Computed values

Within DFT-r2SCAN, WP<sub>3</sub> [Pnma, No. 62] is found to have a formation energy of -0.24 eV/atom. ZnFeCr<sub>4</sub>O<sub>8</sub> [F-43m, No. 216] was studied in DFT-r2SCAN, where its formation energy equals -2.21 eV/atom. Cs<sub>2</sub>LaTh<sub>5</sub>O<sub>11</sub>N [P-3m1, No. 164] was studied in DFT-HSE06, where its formation energy equals -3.29 eV/atom. RhMoO<sub>4</sub> [Cmmm, No. 65] was studied in r²SCAN+U, where its formation energy equals -1.60 eV/atom. Ag3Ga2(AsO4)3 [Ia-3d] was studied in DFT-r2SCAN, where its formation energy equals -1.25 eV/atom. Within r²SCAN+U, Ni<sub>17</sub>V<sub>12</sub>O<sub>48</sub> [C2/m, No. 12] is found to have a formation energy of -1.86 eV/atom. Zn<sub>12</sub>AuHf<sub>11</sub>O<sub>36</sub> [P1, No. 1] was studied in DFT-HSE06, where its formation energy equals -2.52 eV/atom. AgTaO<sub>3</sub> [R-3c, No. 167] was studied in r²SCAN+U, where its formation energy equals -2.32 eV/atom. Sr<sub>2</sub>Al<sub>4</sub>PoTe<sub>7</sub> [C2, No. 5] was studied in r²SCAN+rVV10, where its formation energy equals -0.95 eV/atom. orthorhombic CaGeO<sub>3</sub> perovskite was studied in DFT-r2SCAN, where its formation energy equals -2.47 eV/atom. Experiment gives CaGeO3 (triclinic, P-1) a formation enthalpy of -1285.3 kJ/mol (298 K). Y<sub>2</sub>Pd [Pnma, No. 62] was studied in DFT-r2SCAN, where its formation energy equals -0.62 eV/atom. Sc<sub>2</sub>B<sub>3</sub>C [Imm2, No. 44] was studied in DFT-r2SCAN, where its formation energy equals -0.68 eV/atom. Pd8H7 [Fm-3m] was studied in DFT-r2SCAN, where its formation energy equals -0.06 eV/atom. Na<sub>7</sub>AsS<sub>2</sub> [I4/mmm, No. 139] was studied in HSE06+D3, where its formation energy equals -0.96 eV/atom. Within DFT-r2SCAN, CsPd<sub>2</sub>As<sub>2</sub> [I4/mmm, No. 139] is found to have a formation energy of -0.51 eV/atom. Within DFT-PBEsol, Ba<sub>2</sub>PdPb [P2<sub>1</sub>/m, No. 11] is found to have a formation energy of -0.54 eV/atom. CsCd<sub>2</sub>AsTe [P4/mmm, No. 123] was studied in r²SCAN+rVV10, where its formation energy equals -0.65 eV/atom. α-BeO was studied in r²SCAN+rVV10, where its formation energy equals -3.02 eV/atom. Measurements on it find a formation enthalpy of -609.6 kJ/mol (wurtzite, 298 K). Within DFT-r2SCAN, LiPt<sub>2</sub>Al [P4/mmm, No. 123] is found to have a formation energy of -0.96 eV/atom. MgCd2Te3 [Cc] was studied in r²SCAN+rVV10, where its formation energy equals -0.69 eV/atom. AlCrF6 [R-3] was studied in DFT-r2SCAN, where its formation energy equals -3.48 eV/atom. Within DFT-r2SCAN, Bi<sub>12</sub>RuO<sub>20</sub> [R3, No. 146] is found to have a formation energy of -1.25 eV/atom. Within r²SCAN+rVV10, 2H-VS<sub>2</sub> [P6<sub>3</sub>/mmc, No. 194] is found to have a formation energy of -1.05 eV/atom. Within r²SCAN+U+rVV10, Tl<sub>2</sub>TiF<sub>6</sub> [P-3m1, No. 164] is found to have a formation energy of -2.97 eV/atom. hexagonal WC [P-6m2, No. 187] was studied in DFT-r2SCAN, where its formation energy equals -0.18 eV/atom. When WC (P-6m2) is measured, the formation enthalpy is -9.1 kcal/mol (hexagonal). HfZn<sub>2</sub>Al [P4/mmm, No. 123] was studied in DFT-r2SCAN, where its formation energy equals -0.36 eV/atom. Within DFT-HSE06, TeO<sub>3</sub> [P2<sub>1</sub>/m, No. 11] is found to have a formation energy of -0.77 eV/atom. When TeO3 (R-3c) is measured, the formation enthalpy is -348 kJ/mol (298 K). Hf<sub>2</sub>TaN<sub>3</sub> [P-3m1, No. 164] was studied in DFT-r2SCAN, where its formation energy equals -1.58 eV/atom. Nd<sub>2</sub>Cu<sub>2</sub>O<sub>5</sub> [Pbam, No. 55] was studied in DFT-r2SCAN, where its formation energy equals -2.34 eV/atom. Within DFT-r2SCAN, LiPd6Pb [P63/mmc] is found to have a formation energy of -0.24 eV/atom. Ti6GeSi [P-4] was studied in DFT-r2SCAN, where its formation energy equals -0.51 eV/atom. TaIrSi [Pnma, No. 62] was studied in DFT-r2SCAN, where its formation energy equals -0.88 eV/atom.